DFT results

With r2SCAN+rVV10, we obtain for a neutral magnesium vacancy in tetragonal MgMnPd<sub>6</sub> (I4mm) (32-atom cell) (remark: doubtful) a total spin magnetic moment of the cell of 22.33 μB.
With r²SCAN, we obtain for the tetragonal Ba<sub>4</sub>SnP(101) surface (P4/mmm) (18.2 Å film) an average nearest-neighbour interatomic distance of 3.404 Å, a film thickness measured between the outermost atomic centers of 16.57 Å and a minimum nearest-neighbour distance of 3.333 Å.